compound  symmetry  functional  magnetic moment [μB/atom]
SrIr2  Fd-3m  DFT (r2SCAN)  0.16
thallium gold bromide (TlAuBr3)  I4/mmm, No. 139  HSEsol  0.00